Simulation summary

crystal, symmetry, system, method, remark, result, experiment
ScGe2, No. 65, -, "r²SCAN, from the optical spectrum", -, plasma energy of the free electrons 4.05 eV, -
CsCrO3F, Cc, -, HSE06+D3, -, formation energy -1.94 eV per atom, -
Sb3O4F, No. 7, spin-paired calculation, r²SCAN, -, formation energy -1.58 eV per atom, -
Sr6ScAlB6O18, No. 148, element: Sr, "r²SCAN, harmonic", -, "lowest optical phonon at Γ (negative if imaginary) by r2SCAN 105 cm⁻¹; highest phonon at Γ without the LO shift by r2SCAN 1338 cm⁻¹; lowest phonon among the waves that double the cell (negative if imaginary) by r2SCAN 71 cm⁻¹; most imaginary phonon (negative, or 0 if there is none) by r2SCAN 0 cm⁻¹; top of the phonon spectrum by r2SCAN 1377 cm⁻¹; mean phonon frequency by r2SCAN 489 cm⁻¹", -
Co2MnSn, Fm-3m, -, r²SCAN, -, density 9.19 g/cm³; energy above competing phases -19 meV/atom; cohesive energy 4.12 eV/atom; states at Fermi level 0.38 per eV per atom, -
Hf3KTe6, No. 12, -, r²SCAN, -, shear modulus 12 GPa; Young's modulus 30 GPa, -
TiCu3CsSe4, No. 11, -, Boltzmann equation in r²SCAN, -, "mean width of the phonons, as a share of their frequency, at 300 K by the Boltzmann equation in r2SCAN 9.00 %", -
MnCaSb2, No. 129, -, r²SCAN, -, density 5.38 g/cm³; energy above competing phases -20 meV/atom; cohesive energy 3.30 eV/atom; states at Fermi level 0.17 per eV per atom, "MnCaSb2 (SrZnSb2 type, Pnma): density 5.43 g/cm³ (single crystal, X-ray density, X-ray diffraction)"
VPdO4, No. 109, (100)-oriented surface, r²SCAN, -, ionization potential 6.65 eV, -
Cs8NaAu6, R-3, (11-23) surface, r²SCAN, -, work function 1.53 eV, -
MnMo3B4, No. 6, (10-1)-oriented surface, r²SCAN, -, surface energy 2.72 J/m², -
BeZnO2, No. 122, -, r²SCAN's bands fitted to HSE06's (with spin-orbit coupling), -, "band gap of the bands used, in HSE06 with spin-orbit coupling 4.60 eV", -
Pd5Te2, No. 12, (20-1)-oriented surface, r²SCAN+rVV10, -, work function 4.63 eV, -
Na4SnSe4, P-421c, -, r²SCAN+rVV10, -, shear modulus 10 GPa; Young's modulus 26 GPa, -
Ag2PdY, No. 139, pair: Ag Pd, "a learned potential, in random cells that it relaxed and DFT didn't", -, "ordering energy by a learned potential, in cells that it relaxed and DFT didn't 40 meV per atom", -
HgTeSe2, P21, (010) surface, r²SCAN+rVV10, may be polar, surface energy 0.34 J/m², -